Calculated properties

a C dangling bond with three Si neighbors and an added H atom near the polar 4H-SiC/SiO2 interface in model 4 (0.9 Å into the 4H-SiC from its (000-1) carbon-face interface with SiO2 (interface 2)) was studied in DFT-HSE06 (remark: one site in one model; a lower structure may be missing; this method missed its lab check), where its binding energy (positive if bound) relative to interstitial H 7.2 Å into the 4H-SiC (Fermi level at the VBM of 4H-SiC) equals 2.76 eV, its binding energy (positive if bound) relative to interstitial H 7.2 Å into the 4H-SiC (Fermi level at mid-gap of 4H-SiC) equals 4.33 eV and its binding energy (positive if bound) relative to interstitial H 7.2 Å into the 4H-SiC (Fermi level at the CBM of 4H-SiC) equals 1.73 eV.